Computed values

Task: estimate the optB88-vdW//rev-vdW-DF2 result for the reaction Mo((CH3)3CN)2(N(CH3)2)2* → Mo((CH3)3CN)2(CH3NCH2)(N(CH3)2)* + H* on Mo(110) precovered with 14.3 Al per nm² (1.75 nm² cell) (remark: the same calculation in rev-vdW-DF2 missed its lab check on clean surfaces' barriers).
Answer: activation barrier from the adsorbed reactant 1.21 eV, energy of the transition state relative to the gas-phase reactant -1.00 eV and energy of the transition state less that on the clean surface, both relative to the gas 3.19 eV

Task: estimate the HSE06-D3(BJ)//r2SCAN+rVV10 result for the etch step *InBr + Br2(g) → *InBr-Br + Br (on 1 As), where Br is shared with In (Br2 splitting its Br-Br bond; once the site has reacted with 1 Br2) on InAs(110) at zero adsorbate coverage (in-plane supercell area: 1.57 nm2) (remark: not checked against measurements).
Answer: adsorption energy before reaction (negative if bound) -1.03 eV

Q: What does r2SCAN give for an O vacancy with added N near the interface of nitrided SiO2 on the polar faces of 4H-SiC (depth 0.9 Å in the nitrided amorphous SiO2 from interface 1 with the Si-face (0001) 4H-SiC) (remark: one site in one model; the same calculation in HSE06 missed its lab check)?
A: The transition level above valence band of 4H-SiC (0/-1) is 0.95 eV.

Task: estimate the optB88-vdW//rev-vdW-DF2 result for the elementary step *CH2CHNH2 → *CHCHNH2 + *H on the Ni/Si-terminated (010) facet of NiSi in the cell setting with b < a < c (remark: the same calculation in rev-vdW-DF2 missed its lab check).
Answer: activation barrier from the adsorbed reactant 1.60 eV and energy of the transition state relative to the gas-phase reactant -0.74 eV

Task: estimate the r2SCAN result for an H atom (neighbours Ga at 1.72 Å (which has 4 O), In at 2.01 Å (4 O); nearest O at 2.48 and 2.56 Å) at an O vacancy with one H 4.4 Å away (charge +1; as H on metal; the missing O was bonded to 1 In and 2 Ga; the metals nearest to the vacant site are Ga at 2.1 Å, Ga at 2.5 Å, In at 2.7 Å, In at 3.1 Å and Ga at 3.2 Å) in amorphous In-Ga mixed oxide with a molar In-to-Ga ratio of 2:1 (remark: such values missed their lab check, which had only other elements; a learned potential made the glass).
Answer: quadrupole coupling C_Q of ²H 0.058 MHz and field-gradient asymmetry η 0.17

Task: estimate the LAK + Landauer transport result for Ni-for-Cu substitution at the (211) twin boundary in θ-CuAl2 (areal solute density 1.36 atoms/nm²) (remark: the same calculation in r2SCAN missed its lab check on pure metals' clean boundaries; may include another fault beside the boundary; may not be converged).
Answer: specific resistance added to the clean boundary's 0.010 fΩ m², specific resistance 0.957 fΩ m², mean electron reflection probability 47.2 % and Landauer conductance per area 0.4926 ×10¹⁵ S/m²

Q: What does HSE06 give for an O atom (bonded to 2 Al at 1.94 to 1.96 Å and 2 Ga at 2.01 to 2.07 Å; 4.4 Å from the defect's centre; 0.8 Å into the amorphous Al2O3 from the interface at the Ga face (0001) of GaN) at an N vacancy with added 2 F (charge +1; 1.1 Å into the GaN from the interface at the Ga face (0001) of GaN) in a stack of (0001) GaN capped with Al2O3 (remark: one small model of the interface; the glass has partly ordered; includes a wider rearrangement of the stack)?
A: The intrinsic-atomic-orbital (IAO) charge of O (ground state) is -0.79 e.

Q: What does HSE06 give for the Be-Fe pair (Be_Ga–Fe_Ga) in alpha-GaN (energetically preferred configuration in each charge state) (remark: it may have changed its form; not checked against measurements)?
A: The change in formation energy at a hydrostatic volume change of +1.5% (charge +1, Fermi level at the valence band top) is 80 meV.

Q: What does PBEsol give for polar orthorhombic (Pca21) ZrO2 with Sc on 12.5% of the cation sites and compensating vacancies on 3.12% of the O sites (+2% biaxially strained (001) film, disorder represented by a single Zr28Sc4O62 SQS, concerted polarization flip, polar and spacer layers exchanging roles) (remark: not checked against measurements; the polar phase is strongly distorted)?
A: The energy of the reversed state relative to the start, with the dopants left in place is 19.3 meV per formula unit and the spontaneous polarization (half the charge switched along c) is 34.5 μC/cm².

Q: What does ωB97M-V/C-PCM//B3LYP-D4 give for aq. Br2 oxidation of In(OH)2(H2O)-SbH2 (In-Sb bond, InSb cluster model) (reactants plus 3 explicit H2O, etchant conc. 1 M, multistep oxidative route) (remark: this method missed its lab check; no saddle was found, so a constrained structure stands in for it; includes the metal's uptake of water; the metal may hold too few waters)?
A: The Gibbs energy of the first transition state relative to the separated reactants (Sb-Br forms and Br-Br breaks, 25 °C) is 2.7 kJ/mol.

Task: estimate the ωB97M-V//ωB97X-D3(BJ) result for the gas-phase exchange reaction between SiH2Cl2 and Si(CH3)3N(CH3)2 to form SiHCl2N(CH3)2 + SiH(CH3)3 (remark: not checked against measurements; part of the path wasn't followed, so the barrier may be higher).
Answer: activation enthalpy at 298 K (from separated reactants, singlet path) 90.5 kJ/mol

Task: estimate the r2SCAN+rVV10 result for a parallel bilayer of WSi2N4 with its upper layer shifted 1/6 of the cell's long diagonal from AbBcBbA AbBcBbA stacking (under a vertical pressure of 8 GPa, sites lettered from the bottom, anions in capitals, AbBcBbA BcCaCcB is at 1/3) (remark: not checked against measurements).
Answer: energy (enthalpy) relative to AbBcBbA BcCaCcB stacking 116.74 meV per unit cell, interlayer spacing between the facing atomic planes 2.791 Å and electrostatic potential step (vacuum above minus below) 97.0 mV

Q: What does r2SCAN give for interstitial H near the interface of Al2O3 on 4H-SiC(0001) (0.4 Å into the amorphous Al2O3 from interface 2, the C face, (000-1), of 4H-SiC against Al2O3, bonded to 1 C at charge +1, bonded to 1 C at charge -1, Fermi level at the VBM of 4H-SiC, against H2 molecules) (remark: one site in one model; includes a wider rearrangement of the stack; not checked against measurements)?
A: The formation energy (charge -1) is -0.95 eV.

Q: What does r2SCAN give for the Na-vacancy pair (Na_Cd–Va_Te) in zinc-blende CdTe (charge -1, atom: Na with 3 Te at 3.04 to 3.07 Å and 2 Cd at 3.53 Å, part of the defect)?
A: The Bader charge of Na (ground state) is 0.83 e.

Q: What does ωB97X-D3(BJ) give for the reactant complex of the gas-phase ligand exchange Ir(EtCp)(cod) + AlH3 → IrH(cod) + AlH2(EtCp) (singlet; cod: 1,5-cyclooctadiene)?
A: The Ir-C distance (bond that the reaction breaks) is 2.19 Å, the Ir-C Mayer bond order (bond that the reaction breaks) is 2.02, the Al-H distance (bond that the reaction breaks) is 1.61 Å, the Al-H Mayer bond order (bond that the reaction breaks) is 0.95, the Ir-H distance (bond that the reaction forms) is 3.44 Å and the Ir-H Mayer bond order (bond that the reaction forms) is 0.00.

Q: What does harmonic transition-state theory on RPBE//rev-vdW-DF2 give for Al(N(CH3)2)F* ⟶ Al(N(CH3)2)* + F* over the Al termination of D023-type ZrAl3(110)?
A: The log10 of the forward rate constant in s⁻¹ (200 °C) is 5.2, the log10 of the forward rate constant in s⁻¹ (300 °C) is 6.5, the log10 of the forward rate constant in s⁻¹ (400 °C) is 7.4 and the log10 of the backward rate constant in s⁻¹ (300 °C, per site at unit coverages) is 11.2.